Computed values

According to MACE-MPA-0 (machine-learned potential), Ga$_{3}$InP$_{2}$As$_{2}$ in R3m, no. 160 (applied [0001]–[1$\bar{1}$00] shear of +1.12%) has a lowest optical phonon at the zone centre (negative if imaginary) of 43.89 cm⁻¹.

According to DFT (PBEsol), ZnHgCd$_{2}$S$_{4}$ in Pmm2, no. 25 has a lowest optical phonon at the zone centre (negative if imaginary) of 31.02 cm⁻¹.

At the r2SCAN meta-GGA level, Y$_{3}$Sc$_{4}$N$_{7}$ in R3m, no. 160 shows a hole mass (harmonic mean over directions) of 0.403 m_e.

According to SevenNet-l3i5 (machine-learned potential), Al2GeS in I-42d (-1.5% biaxial strain in the (110) plane) has an energy relative to the unstrained cell of 2.917 meV/atom and a mean in-plane stress, positive in tension of -1.359 GPa.

According to DFT (PBEsol), Mo$_{3}$Zr$_{2}$N$_{5}$ in P$\bar{6}$m2, no. 187 has a lowest optical phonon at the zone centre (negative if imaginary) of 85.54 cm⁻¹, a resistivity from phonons at 300 K (in the basal plane) of 31.32 μΩ cm, a resistivity from phonons at 300 K (along c) of 151.5 μΩ cm, an electron-phonon coupling constant λ of 0.453 and an electrons' mean free path at 300 K of 4.375 nm.

According to rVV10, SnMnSr in P4/nmm, no. 129 has a net magnetic moment of 0.00 μB/atom.

At the HSE06 hybrid DFT level, IrSbTe in P2$_{1}$3, no. 198 shows a calculated band gap of 1.23 eV.

At the PET-OMAD-S (machine-learned potential) level, Ag2InSnSb2 in Cm shows a highest zone-centre vibration of the computed cell of 161.2 cm⁻¹ and an energy of mixing from AgInSb and AgSnSb in the Ima2 structure of 0.144 meV/atom.

According to SCAN, AuTa in P4/nmm, no. 129 (superlattice with a 4 + 4 repeat) has a formation energy of -0.15 eV/atom.

As measured, unstrained GaInO3 (β-Ga2O3 type, C2/m) has a band gap of 3.3 eV (approximate). At the HSE12 level, hexagonal GaInO$_{3}$ (applied [0001]–[11$\bar{2}$0] shear of +1.5%) shows a calculated smallest direct gap of 4.033 eV.

According to MACE-MPA-0 (machine-learned potential), RbPdH3 in P63/mmc has a volume of 16.2 Å³/atom.

According to MACE-MPA-0 (machine-learned potential), Tl$_{2}$CaI$_{4}$ in C2/m, no. 12 (remark: doubtful: it relaxed to a cell whose proportions differ from the given one's by over 8%) has a shear modulus (Hill average) of 3.21 GPa, a Young's modulus (Hill average) of 8.65 GPa, a Poisson's ratio (Hill average) of 0.346, a longitudinal speed of sound in a polycrystal of 1.663 km/s, a transverse speed of sound in a polycrystal of 0.806 km/s and an elastic Debye temperature of 75.33 K.

Experiment gives La2Te3 (I-43d) a band gap of 1.4 eV. According to r2SCAN meta-GGA, La$_{2}$Te$_{3}$ in R$\bar{3}$c, no. 167 has a calculated band gap of 2.00 eV.

According to DFT (PBEsol), NiPt$_{2}$Ta in I4/mmm, no. 139 has a bulk modulus of 282 GPa.

At the QSGW level, HfBaN$_{2}$O$_{8}$ in C2/m, no. 12 shows a calculated smallest direct gap of 7.217 eV.

According to SevenNet-0 (machine-learned potential), Al4BAs5 in R3m has a formation energy of -0.28 eV/atom.